YPdSi (No. 59), r2SCAN structure, axes a < c < b / LAK / vF (Fermi-surface average) 5.30 ×10⁵ m/s
CaHg2 (No. 191), r2SCAN structure / hybrid DFT (HSE06) / vF (Fermi-surface average) 10.1 ×10⁵ m/s
Ta5Sb4 (No. 87), r2SCAN structure / r2SCAN with spin–orbit coupling / vF (Fermi-surface average) 3.60 ×10⁵ m/s
Zr2Ni7 (No. 12), r2SCAN structure, axes a < c < b / hybrid DFT (HSE06) / vF (Fermi-surface average) 4.22 ×10⁵ m/s
BaGa2H2 (No. 164), r2SCAN structure / r2SCAN with spin–orbit coupling (remark: its Fermi surface is small, so slight doping could change this greatly) / vF (Fermi-surface average) 5.14 ×10⁵ m/s
Chevrel phase CaMo6S8, r2SCAN structure / LAK / vF (Fermi-surface average) 1.61 ×10⁵ m/s
La3Pd4Zn4 (No. 71), r2SCAN structure, axes a < b < c / DFT (PBEsol) / vF (Fermi-surface average) 4.68 ×10⁵ m/s
hexagonal ZrPt3, r2SCAN structure / hybrid DFT (HSE06) / vF (Fermi-surface average) 6.50 ×10⁵ m/s
LuCu2Si2 (I4/mmm), r2SCAN structure / r2SCAN with spin–orbit coupling / vF (Fermi-surface average) 8.74 ×10⁵ m/s
CaCu5-type SrCu5 (No. 191), r2SCAN structure / r2SCAN with spin–orbit coupling / vF (Fermi-surface average) 7.47 ×10⁵ m/s
La2Ni2I (No. 187), r2SCAN structure / hybrid DFT (HSE06) (remark: without dispersion, so weakly bound layers or chains may lie too far apart) / vF (Fermi-surface average) 3.70 ×10⁵ m/s
SrNi5P3 (Cmcm), r2SCAN structure, axes a < c < b / DFT (PBEsol) / vF (Fermi-surface average) 2.91 ×10⁵ m/s
Ti3O (No. 163), r2SCAN structure / DFT (r2SCAN) / vF (Fermi-surface average) 1.68 ×10⁵ m/s
MoCo2B4 (No. 71), r2SCAN structure, axes a < b < c / DFT (r2SCAN) / vF (Fermi-surface average) 4.65 ×10⁵ m/s
Heusler Ni2TiGa (No. 225), r2SCAN structure / DFT (PBEsol) (remark: the lattice has imaginary phonons at 295 K in one or more functionals) / vF (Fermi-surface average) 2.99 ×10⁵ m/s
BaCu8As4 (No. 87), r2SCAN structure / hybrid DFT (HSE06) / vF (Fermi-surface average) 6.29 ×10⁵ m/s